{"formula": "reaction Ir(EtCp)(CO)2* → Ir(EtCp)(CO)* + CO* on Ir(111) precovered with 5.6 CO per nm²", "case": "1.61 nm² cell", "xc": "r2SCAN+rVV10//rev-vdW-DF2", "remark": "the same calculation in rev-vdW-DF2 missed its lab check on clean surfaces' barriers; the top lies below the separated reactants or products", "activation barrier from the adsorbed reactant [eV]": -0.03}